formula & space group & functional & elastic shear modulus [GPa] & Young's modulus E [GPa] & experimental value \\
\hline
orthorhombic InS & - & r²SCAN+U+rVV10 & 22 & 54 & - \\
BaPd$_3$Sb$_2$ & C2/m, No. 12 & r²SCAN+rVV10 & 23 & 63 & - \\
Ag$_3$Cu$_3$P$_2$S$_8$ & P1, No. 1 & r²SCAN+rVV10 & 22 & 59 & - \\
CoNb$_3$S$_6$ & P6$_3$22, No. 182 & r²SCAN & 62 & 151 & - \\
LaSc2S4 & Cmcm & r²SCAN & 46 & 117 & - \\
half-Heusler CoMnTe & - & r²SCAN & 56 & 145 & - \\
MgHfN$_2$ & I4$_1$/amd, No. 141 & r²SCAN & 158 & 377 & - \\
AgCu$_2$AsTe$_4$ & I$\bar{4}$2m, No. 121 & r²SCAN & 19 & 50 & - \\
Ba4AlSi3 & Pmm2 & r²SCAN & 20 & 49 & - \\
orthorhombic W$_2$C & - & r²SCAN & 176 & 453 & W2C (phase not stated): Young's modulus 419.72 GPa (293 K) \\
Pd$_7$Ge & Fm$\bar{3}$m, No. 225 & r²SCAN & 40 & 112 & - \\
Sr$_2$Y$_3$Te$_6$ & C2/m, No. 12 & r²SCAN+rVV10 & 26 & 65 & - \\
Dy$_2$CO & R$\bar{3}$m, No. 166 & r²SCAN & 102 & 248 & - \\
ZnTi$_4$N$_3$ & Cmcm, No. 63 & r²SCAN & 140 & 343 & - \\
YMgAg & P-62m & r²SCAN & 21 & 56 & - \\
Mg3MnTe4 & P-4m2 & r²SCAN+rVV10 & 13 & 35 & - \\
Pu$_6$Tl$_2$C & Fm$\bar{3}$m, No. 225 & r²SCAN & 36 & 91 & - \\
LaGaTeO6 & P312 & r²SCAN & 60 & 158 & - \\
Mg$_2$Ni$_2$Ge & Immm, No. 71 & r²SCAN & 53 & 135 & - \\
TiVN & P4/nmm, No. 129 & r²SCAN & 140 & 351 & - \\
MoO(PO$_4$) & Cc, No. 9 & r²SCAN+U & 45 & 111 & - \\
CaAl$_2$O$_4$ & Cmcm, No. 63 & r²SCAN & 122 & 304 & - \\
Cu2SiTe2S & Imm2 & r²SCAN & 27 & 72 & - \\
Sr$_3$B$_2$N$_4$ & Pm$\bar{3}$m, No. 221 & r²SCAN+rVV10 & 39 & 100 & - \\
La$_2$Cu$_2$Tl & Cmmm, No. 65 & PBEsol & 22 & 58 & - \\
rock-salt LaBi & - & r²SCAN & 30 & 76 & - \\
LiLuTe$_2$ & P3m1, No. 156 & r²SCAN & 12 & 31 & - \\
InAsO$_3$ & Pnma, No. 62 & r²SCAN & 61 & 157 & - \\
SbAsTe3 & C2/m & r²SCAN+rVV10 & 19 & 46 & - \\
Sr$_7$Mn$_4$O$_{13}$ & P2$_1$/c, No. 14 & r²SCAN+U & 54 & 135 & - \\
YCu$_2$ScTe$_4$ & P2/m, No. 10 & r²SCAN+rVV10 & 26 & 66 & - \\
CdIrF$_6$ & R$\bar{3}$, No. 148 & r²SCAN & 13 & 35 & - \\